DFT results

Compound	Symmetry	Case	Functional	Remark	Result	expt.
Ge4SSe3	Pmmm, orthorhombic	-	DFT (PBEsol)	-	lowest zone-center optical phonon frequency (negative if imaginary) -105.2 cm-1	-
HfGeSe4	I41/a, tetragonal	+2.4% strain along the [100] axis, no transverse cell relaxation	r2SCAN meta-GGA	-	lowest zone-center optical phonon frequency (negative if imaginary) 54.46 cm-1	-
InGaSSe	P63mc	+1.5% shear strain between [1-100] and [0001]	rVV10	-	lowest zone-center optical phonon frequency (negative if imaginary) 17.09 cm-1	-
ZnBa2Ge	Amm2, orthorhombic	-	DFT (PBEsol)	-	lowest zone-center optical phonon frequency (negative if imaginary) 57.35 cm-1	-
FeO	P42/mmc, tetragonal	-	r2SCAN meta-GGA	not the ground state; doubtful: the cell isn't fully relaxed	lowest zone-center optical phonon frequency (negative if imaginary) 94.82 cm-1	-
WNb2CN2	Amm2, orthorhombic	+3% [010]/[001] shear strain	DFT (PBEsol)	-	lowest zone-center optical phonon frequency (negative if imaginary) 157.7 cm-1	-
antiperovskite InTi3N	-	-	AM05	-	lowest zone-center optical phonon frequency (negative if imaginary) 171.7 cm-1	-
BiIrTe	Pca21, orthorhombic	-	PET-MAD-S 1.6 (machine-learned potential)	-	lowest zone-center optical phonon frequency (negative if imaginary) 73.98 cm-1; isotropic average of the lattice thermal conductivity tensor at 300 K 12.72 W/(m K); mean κ_lat of the monoisotopic crystal at T = 300 K 12.85 W/(m K)	-
ZnAuPdZr	F-43m, cubic	-	DFT (PBEsol)	-	lowest zone-center optical phonon frequency (negative if imaginary) 79.88 cm-1	-
MoNa2O2S2	C2/c, monoclinic	-	SevenNet-l3i5 (machine-learned potential)	-	lowest zone-center optical phonon frequency (negative if imaginary) 50.52 cm-1	-
Al4NiGe	P4/mmm, tetragonal	-	PET-OMat-S (machine-learned potential)	-	lowest zone-center optical phonon frequency (negative if imaginary) 113.8 cm-1	-
Al3PtTi2	R-3m, rhombohedral	-	HSE06 hybrid DFT	-	lowest zone-center optical phonon frequency (negative if imaginary) 87.12 cm-1	-
La2Au3Ag	Pmm2	-	MACE-MPA-0 (machine-learned potential)	-	lowest zone-center optical phonon frequency (negative if imaginary) 37.54 cm-1	-
SrNa2I4	C2/m, monoclinic	-	DFT (PBEsol)	-	lowest zone-center optical phonon frequency (negative if imaginary) 28.30 cm-1; direction-averaged optical dielectric constant 3.455; mean long-wavelength refractive index 1.859	-
Al4Zn2Pr2SiGe	Amm2, orthorhombic	-	PET-OMat-S (machine-learned potential)	-	lowest zone-center optical phonon frequency (negative if imaginary) 79.80 cm-1	-
Ga2AsPSe6Te2	P1, triclinic	-	DFT (PBEsol)	-	lowest zone-center optical phonon frequency (negative if imaginary) 28.17 cm-1	-
WV4Mn	F-43m, cubic	-	r2SCAN meta-GGA	-	lowest zone-center optical phonon frequency (negative if imaginary) 165.1 cm-1	-
monoclinic HfO2	P21/c, monoclinic	-	DFT (PBEsol)	-	lowest zone-center optical phonon frequency (negative if imaginary) 116.0 cm-1; isotropic average of the lattice thermal conductivity tensor at 300 K 12.31 W/(m K); mean κ_lat of the monoisotopic crystal at T = 300 K 12.36 W/(m K)	thermal conductivity 1.14 W/(m K) (monoclinic)
C15 V2Ta	Fd-3m, cubic	(111) biaxial strain, ε = -1.6%	PET-MAD-S 1.6 (machine-learned potential)	-	lowest zone-center optical phonon frequency (negative if imaginary) 148.5 cm-1	-
CuMoHf	P4/nmm, tetragonal	-	DFT (PBEsol)	-	lowest zone-center optical phonon frequency (negative if imaginary) 74.44 cm-1	-
In5NP3As	Imm2, orthorhombic	-1% axial strain in the [100] direction	GFN1-xTB (tight binding)	-	lowest zone-center optical phonon frequency (negative if imaginary) 25.03 cm-1	-
AlGa2BP4	P3m1, trigonal	+3% equibiaxial strain in (10-10), other strain components zero	HSE06 hybrid DFT	-	lowest zone-center optical phonon frequency (negative if imaginary) 77.13 cm-1	-
Ge2Sn4Se5Te	P3m1, trigonal	(11-20) biaxial strain, ε = -0.5%	N12	-	lowest zone-center optical phonon frequency (negative if imaginary) 28.23 cm-1	-
TeAsBr	P3m1, trigonal	-	HSE06+D3(BJ)	-	lowest zone-center optical phonon frequency (negative if imaginary) 80.57 cm-1	-
Rb3As	Fm-3m, cubic	-	r2SCAN meta-GGA	-	lowest zone-center optical phonon frequency (negative if imaginary) 53.63 cm-1	-
NbTiSi2	Pmc21, orthorhombic	-	DFT (PBEsol)	-	lowest zone-center optical phonon frequency (negative if imaginary) 155.1 cm-1; electron-phonon mass enhancement parameter λ 0.435; electronic mean free path at T = 300 K 4.869 nm	-
In3Ga2AlP6	C222	-	DFT (PBEsol)	-	lowest zone-center optical phonon frequency (negative if imaginary) 72.62 cm-1	-
InZnScLu	I4/mmm, tetragonal	+3% equibiaxial strain in (110), other strain components zero	PET-MAD-S 1.6 (machine-learned potential)	-	lowest zone-center optical phonon frequency (negative if imaginary) 63.59 cm-1	-
Pb2MgS2Se	Immm, orthorhombic	-	SevenNet-l3i5 (machine-learned potential)	-	lowest zone-center optical phonon frequency (negative if imaginary) 39.08 cm-1	-
In3Pd2	P-3m1, trigonal	+2% strain along the [11-20] axis, no transverse cell relaxation	r2SCAN meta-GGA	-	lowest zone-center optical phonon frequency (negative if imaginary) 86.23 cm-1	-
BeO	P42/mnm, tetragonal	+2% strain along the [110] axis, no transverse cell relaxation	PET-MAD-S 1.6 (machine-learned potential)	-	lowest zone-center optical phonon frequency (negative if imaginary) 184.1 cm-1	-
In2AgLiS4	I-4, tetragonal	-	GAM	-	lowest zone-center optical phonon frequency (negative if imaginary) 54.20 cm-1	-